Simulation summary

- ordered Hf₀.₅Zr₀.₅S₃ [Pm], atomically thin sheet, 1-layer slab: PW91 (remark: doubtful) conduction band minimum below the vacuum level 4.98 eV
- ordered Ge₀.₂₅Si₀.₇₅ [R3m], (112̄0) surface plane, 11.6 Å layer with hydrogen surface passivation: DFT (r2SCAN) conduction band minimum below the vacuum level 3.54 eV
- GeSe2 [Fdd2], (010) surface, 21.6 Å film: TPSS conduction band minimum below the vacuum level 4.33 eV
- 1T-hafnium disulphide, atomically thin sheet, layer count 4: optB86b-vdW conduction band minimum below the vacuum level 5.37 eV
- GaSBr [Pmmn], atomically thin sheet, layer count 2: PBE0@PBE conduction band minimum below the vacuum level 4.36 eV
- cadmium(II) chloride (CdCl₂) [R3̄m], atomically thin sheet, 1-layer slab: HSE06@PBE conduction band minimum below the vacuum level 3.70 eV
- SnO2 [P3221], (0001) surface, 10.6 Å film: DFT-PBE conduction band minimum below the vacuum level 5.72 eV [measured: SnO2 (P42/mnm): electron affinity 4.9 eV]
- titanium orthosilicate (TiSiO₄) [Cmmm], (010) surface plane, 9.4 Å thick film: vdW-DF-cx conduction band minimum below the vacuum level 6.74 eV
- rhombohedral cesium germanium tribromide, (112̄0) surface plane, 8.0 Å thick film: DFT-PBE conduction band minimum below the vacuum level 3.22 eV
- BiPTa₂O₄S₄ [Cm], atomically thin sheet, layer count 2: DFT-PBE (remark: doubtful) conduction band minimum below the vacuum level 3.95 eV
- Ga4AlAs5 [Cm], (11-20) surface, 4.0 Å film: DFT-PBEsol conduction band minimum below the vacuum level 3.74 eV
- GaAl5N6 [P31m], (10-10) surface, 4.7 Å film: DFT-PBE conduction band minimum below the vacuum level 3.50 eV
- B2NP [R3m], (11-20) surface, 8.7 Å film: HSEsol conduction band minimum below the vacuum level 4.21 eV
- scheelite-type NaO₄I [I4₁/a], (001) surface plane, 11.4 Å thick film: HSEsol conduction band minimum below the vacuum level 5.57 eV
- MgSiO3 [Pnma], (001) surface, 9.7 Å film: DFT-PBEsol conduction band minimum below the vacuum level 3.41 eV
- Tl2SnCl6 [Fm-3m], (111) surface, 17.8 Å film: RPBE conduction band minimum below the vacuum level 4.59 eV
- monoclinic InGaO3 [C2/m], (001) surface, 11.8 Å film: PBE+D3(BJ) conduction band minimum below the vacuum level 5.96 eV
- tetragonal strontium dicarbide [I4/mmm], (110) surface plane, 5.8 Å thick film: DFT-PBEsol conduction band minimum below the vacuum level 2.78 eV
- Bi₂Sb₂STeSe₄ [Pm], atomically thin sheet, layer count 2: DFT (LDA) (remark: doubtful) conduction band minimum below the vacuum level 5.38 eV
- lime (CaO), (110) surface plane, 6.8 Å thick film: PBE+D3(BJ) conduction band minimum below the vacuum level 1.47 eV [measured: CaO (Fm-3m): electron affinity 1 eV]
- lead(II) selenide (PbSe) [Cmcm], atomically thin sheet, layer count 2: PBE0@PBE conduction band minimum below the vacuum level 2.95 eV [measured: PbSe (Fm-3m): electron affinity 4.2 eV]
- Ca2NH [P-3m1], (10-10) surface, 12.0 Å film: DFT-PBEsol conduction band minimum below the vacuum level 1.35 eV
- TiSe2, Hf substituting for Ti in a sheet, 1 in 12: DFT-PBE conduction band minimum below the vacuum level 5.33 eV
- wurtzite mercuric telluride [P6₃mc], (101̄0) surface plane, 8.0 Å thick film: DFT-PBE conduction band minimum below the vacuum level 4.27 eV [measured: HgTe (F-43m): electron affinity 5.5 eV]
- molybdenum dioxide (MoO₂) [Fd3̄m], (001) surface plane, 8.1 Å thick film: DFT-PBEsol conduction band minimum below the vacuum level 4.29 eV
- lanthanum lutetium oxide (LaLuO₃), (112̄0)-cut slab, around 8 Å in thickness, indices relative to the ordered structure's axes: HSE06@PBE conduction band minimum below the vacuum level 1.13 eV
- Li2HfO3 [C2/m], (100) surface, 18.7 Å film: DFT-PBEsol conduction band minimum below the vacuum level 2.03 eV
- ordered MoTe₁.₅S₀.₅ [Cm], atomically thin sheet, 1-layer slab: HSE06@PBE (remark: doubtful) conduction band minimum below the vacuum level 3.68 eV
- CuTe₂Br, atomically thin sheet: DFT-PBE conduction band minimum below the vacuum level 4.27 eV
- rock-salt magnesia, (110) surface plane, 22.3 Å thick film: hybrid DFT (HSE06) conduction band minimum below the vacuum level 2.18 eV [measured: MgO (Fm-3m): electron affinity 1.2 eV]
- SiGe [P-3m1], (11-20) surface, 9.9 Å film, hydrogen-capped: hybrid DFT (HSE06) conduction band minimum below the vacuum level 3.20 eV
- zinc-blende gallium antimonide [F4̄3m], (110) surface plane, 13.2 Å thick film: PBE+rVV10L conduction band minimum below the vacuum level 4.14 eV [measured: electron affinity 4.06 eV (single crystal, (110) face, photoelectric threshold minus gap)]